Computed values

With vdW-DF-cx, we obtain for a (100)-oriented Fe2SeTe surface (Pmmn, orthorhombic) (5.8 Å thick film) (remark: doubtful: it includes the strain energy of another functional's geometry) an E_surf of 1.09 J m-2.
With optB88-vdW, we obtain for Si_Ga in GaBP2 (R3m, rhombohedral) (+1% (0001) biaxial strain ({111} of the parent cubic lattice), 1 out of 7 replaced) (remark: doubtful: it includes the strain energy of another functional's geometry) a substitution energy of 0.71 eV.
Calculations on a (110)-oriented EuZn3 surface (Fm-3m, cubic) (4.7 Å thick film) with MACE-MPA-0 (machine-learned potential) yield an E_surf of 0.58 J m-2.
Calculations on As substituting for Te in wurtzite MgTe (P63mc) (1 in 18) with PBEsol yield an a of 4.543 Å, a cell length c of 7.389 Å, an avg. dopant–NN distance (4 neighbors) of 2.575 Å and a relative change in volume per atom of -1.178 %.
With PBE+D3(BJ), we obtain for the (10-10) surface of alpha-quartz SiO2 (P3221) (11.4 Å film) (remark: doubtful: it includes the strain energy of another functional's geometry) an E_surf of 2.61 J m-2. Experiment gives it a surface energy of 1 J/m² (quartz, single crystal, (10-10) face).
Calculations on ScAlN2 (P4/mmm, tetragonal) with MACE-MPA-0 (machine-learned potential) yield a θD^el of 931.0 K.
Calculations on neutral V_P (next to 4 Ti and 2 Zr) in a sheet of ZrTi3Te4P2 (supercell of 20 atoms) with PBEsol yield a workfunction of 4.92 eV.
Calculations on matlockite-type barium hydride chloride with PBE yield a theoretical band-gap energy of 3.49 eV.
With PBE, we obtain for a 2D form of BiTeI (bismuth telluroiodide) (biaxial strain ε∥ = +0.75%) (remark: doubtful) a VBM depth below vacuum of 5.70 eV.
Calculations on 2H-SiC (P63mc) (under -0.75% of biaxial strain in the (0001) plane) with HSE06@PBE yield a theoretical max. energy gap near EF of 3.090 eV and a theoretical HOMO-LUMO gap of 3.090 eV. In the lab, unstrained SiC (2H, P63mc) shows a band gap of 3.3 eV.
With r2SCAN, we obtain for CdHgTe2 (P3m1, trigonal) an a of 4.640 Å, a cell length c of 7.606 Å, a mass density of 6.653 g/cc, an average nearest-neighbor distance of 2.843 Å and a shortest interatomic distance of 2.839 Å.
With PBE+D3(BJ), we obtain for a 2D form of InScTe3 (Cm, monoclinic) (3-layer-thick film) an average nearest-neighbor distance of 2.872 Å, a distance between the outermost atomic planes of 26.92 Å and an avg. interlayer spacing of 9.961 Å.
With PBEsol, we obtain for neutral V_Bi in ZrCoBi (F-43m, cubic) (24-atom cell, chemical potentials of the pure elements) an E_f of 5.00 eV.
With PBEsol, we obtain for a (110)-oriented NaBi surface (P4/mmm, tetragonal) (4.8 Å thick film) a density of states within about 0.2 eV of the Fermi energy of 0.325 states/eV per atom.
With PBEsol, we obtain for neutral O_i in rutile-type ruthenium dioxide (24-atom supercell, Ru-rich conditions) an E_f of 4.60 eV.
Calculations on MoP2 (molybdenum diphosphide) (C2/m, monoclinic) with PBE (remark: doubtful: it includes the strain energy of another functional's geometry) yield a formation energy of -0.51 eV per atom.